Computed values

Task: estimate the rev-vdW-DF2 result for the band of the bend of OH bonded to Si (the highest in wavenumber of 3 such; 2 modes per cell) at the reacting site after the step Ge-O-H* + HfCl4 → Ge-O-HfCl3* + HCl (earlier: GeCl4 binds at O-H and loses Cl as HCl, then H2O replaces the grafted group's Cl with OH, releasing HCl (three times)) on hydroxylated (101) face of α-cristobalite SiO$_2$ with 4.9 OH nm⁻² present as single silanols (1.6 nm² surface cell) (remark: not checked against measurements; the product may have lower forms).
Answer: I$_{IR}$ per cell (E ⊥ surface) 26 km/mol